Computed values

Crystal  Theory  Remark  Reaction energy with each species adsorbed separately [eV]
CHCHCHCHC* fragmentation step giving CHCHCHC* + CH* on an Ru(0001) slab  r2SCAN+rVV10//rev-vdW-DF2  not checked against measurements  -0.19